Task: estimate the PET-OMAD-S (machine-learned potential) result for In2Ga4AsPSb4 (space group Cm).
Answer: frequency of the lowest Γ-point optical mode (negative values denote imaginary frequencies) 20.01 cm-1

Task: estimate the PET-MAD-S 1.6 (machine-learned potential) result for Ga$_{2}$B$_{4}$N$_{3}$P$_{3}$ (space group P3m1).
Answer: frequency of the lowest Γ-point optical mode (negative values denote imaginary frequencies) 37.25 cm-1

Q: What does PET-MAD-S 1.6 (machine-learned potential) give for Nb3TiC2Ge2 (space group P3m1)?
A: The frequency of the lowest Γ-point optical mode (negative values denote imaginary frequencies) is 100.4 cm-1.

Q: What does r2SCAN give for ordered Ti$_{0.75}$Zr$_{0.25}$O$_{2}$ (space group P$\bar{4}$2m)?
A: The frequency of the lowest Γ-point optical mode (negative values denote imaginary frequencies) is -173.5 cm-1, the one-third of the trace of the high-frequency dielectric tensor is 6.492, the long-wavelength refractive index n$_{∞}$ averaged over polarisation directions is 2.548 and the birefringence Δn (n$_{e}$ − n$_{o}$) is -0.321.

Q: What does HSE06 give for V$_{3}$Ta$_{2}$Al (space group P4/mmm)?
A: The frequency of the lowest Γ-point optical mode (negative values denote imaginary frequencies) is 74.70 cm-1.

Task: estimate the MACE-MPA-0 (machine-learned potential) result for Rh$_{2}$CoAl$_{4}$ (space group P4/mmm).
Answer: frequency of the lowest Γ-point optical mode (negative values denote imaginary frequencies) 122.3 cm-1

Q: What does PET-MAD-S 1.6 (machine-learned potential) give for Sn$_{6}$Si$_{3}$C (space group R3m)?
A: The frequency of the lowest Γ-point optical mode (negative values denote imaginary frequencies) is 29.67 cm-1.

Q: What does PET-OMat-S (machine-learned potential) give for HfAg$_{4}$Zn (space group F$\bar{4}$3m)?
A: The frequency of the lowest Γ-point optical mode (negative values denote imaginary frequencies) is -46.46 cm-1.

Task: estimate the PET-OMat-S (machine-learned potential) result for Mo$_{3}$Ru$_{2}$Ni (space group P$\bar{6}$m2).
Answer: frequency of the lowest Γ-point optical mode (negative values denote imaginary frequencies) 61.28 cm-1

Q: What does MACE-MPA-0 (machine-learned potential) give for CoSnNi$_{6}$ (space group P4/mmm)?
A: The frequency of the lowest Γ-point optical mode (negative values denote imaginary frequencies) is 73.12 cm-1.

Q: What does PET-OMAD-S (machine-learned potential) give for IrTi$_{7}$ (space group Fm$\bar{3}$m)?
A: The frequency of the lowest Γ-point optical mode (negative values denote imaginary frequencies) is -73.15 cm-1.

Q: What does PET-MAD-S 1.6 (machine-learned potential) give for Y6Te2S (space group C2/m)?
A: The frequency of the lowest Γ-point optical mode (negative values denote imaginary frequencies) is 35.56 cm-1.

Q: What does GFN1-xTB (tight binding) give for In$_{5}$NAs$_{4}$ (space group I4/mmm)?
A: The frequency of the lowest Γ-point optical mode (negative values denote imaginary frequencies) is -77.94 cm-1.

Task: estimate the PET-OMAD-S (machine-learned potential) result for B$_{7}$PAs$_{2}$Sb$_{4}$ (space group R3m).
Answer: frequency of the lowest Γ-point optical mode (negative values denote imaginary frequencies) 51.74 cm-1

Task: estimate the vdW-DF-cx result for ZnMoO4 (space group I41/a).
Answer: frequency of the lowest Γ-point optical mode (negative values denote imaginary frequencies) 46.75 cm-1

Task: estimate the SevenNet-l3i5 (machine-learned potential) result for Ba$_{2}$ZrSnO$_{6}$ (space group P4/mmm).
Answer: frequency of the lowest Γ-point optical mode (negative values denote imaginary frequencies) 79.41 cm-1

Q: What does PBEsol give for MoPd$_{5}$ (space group Cmmm)?
A: The frequency of the lowest Γ-point optical mode (negative values denote imaginary frequencies) is 124.5 cm-1.

Task: estimate the PET-MAD-S 1.6 (machine-learned potential) result for BaSr2PdO5 (space group Immm).
Answer: frequency of the lowest Γ-point optical mode (negative values denote imaginary frequencies) -259.6 cm-1

Task: estimate the PBEsol result for Cd2HgZnSeTe3 (space group Pmm2).
Answer: frequency of the lowest Γ-point optical mode (negative values denote imaginary frequencies) 24.30 cm-1

Task: estimate the PET-OMAD-S (machine-learned potential) result for Zn$_{8}$Si (space group I4/mmm).
Answer: frequency of the lowest Γ-point optical mode (negative values denote imaginary frequencies) 74.35 cm-1

Task: estimate the r2SCAN+D3(BJ) result for C3H3IN2O3 (space group P21/m) (at 1.5 GPa).
Answer: frequency of the lowest Γ-point optical mode (negative values denote imaginary frequencies) 45.19 cm-1

Task: estimate the PBEsol result for YSn$_{2}$ (space group I4$_{1}$/amd).
Answer: frequency of the lowest Γ-point optical mode (negative values denote imaginary frequencies) 23.91 cm-1

Task: estimate the PBEsol result for Nb$_{3}$PdO$_{8}$ (space group Cm).
Answer: frequency of the lowest Γ-point optical mode (negative values denote imaginary frequencies) 22.85 cm-1

Q: What does PBEsol give for VMnFeZn (space group F$\bar{4}$3m) (remark: doubtful)?
A: The frequency of the lowest Γ-point optical mode (negative values denote imaginary frequencies) is 228.3 cm-1.

Task: estimate the PET-OMAD-S (machine-learned potential) result for Ga5P2As2Sb (space group R3m).
Answer: frequency of the lowest Γ-point optical mode (negative values denote imaginary frequencies) 37.57 cm-1

Q: What does MACE-MPA-0 (machine-learned potential) give for LaScOSe$_{2}$ (space group P4/nmm)?
A: The frequency of the lowest Γ-point optical mode (negative values denote imaginary frequencies) is 36.95 cm-1.

Task: estimate the SevenNet-l3i5 (machine-learned potential) result for CoAg2CuSn2 (space group Immm) (remark: not the ground state).
Answer: frequency of the lowest Γ-point optical mode (negative values denote imaginary frequencies) 53.08 cm-1

Task: estimate the r2SCAN result for Ga4AlAs5 (space group I-4) (+1.5% biaxial strain in the (001) plane, other dimensions held).
Answer: frequency of the lowest Γ-point optical mode (negative values denote imaginary frequencies) 94.44 cm-1

Task: estimate the r2SCAN result for KAlSe$_{2}$ (space group I4/mcm).
Answer: frequency of the lowest Γ-point optical mode (negative values denote imaginary frequencies) 79.97 cm-1

Task: estimate the rVV10 result for KrF3 (space group P21/c).
Answer: frequency of the lowest Γ-point optical mode (negative values denote imaginary frequencies) 32.61 cm-1

Q: What does PBEsol+D3(BJ) give for CdHgSSe (space group P3m1) ((0001) in-plane biaxial strain of -0.8%)?
A: The frequency of the lowest Γ-point optical mode (negative values denote imaginary frequencies) is 17.18 cm-1.

Q: What does CHGNet 0.3.0 (machine-learned potential) give for Sr$_{2}$RuZnO$_{6}$ (space group C2/m)?
A: The frequency of the lowest Γ-point optical mode (negative values denote imaginary frequencies) is 61.93 cm-1.